DFT results

| Compound | System | Theory | Lowest Wiberg bond order from Nb to the ligand's O | Highest Wiberg bond order from Nb to the ligand's O | Nb–O(oxo) WBI | Niobium–hydroxo Wiberg bond order (WBO) |
|---|---|---|---|---|---|---|
| [NbO(O$_2$)$_2$(OH)]2- in aqueous media | roughly pentagonal pyramidal, singlet, ligand bound by 4 O; ligand, in any protonation state: peroxide | ωB97M-V/SMD//B3LYP-D4 with no outer waters | 0.61 | 0.63 | 1.62 | 0.60 |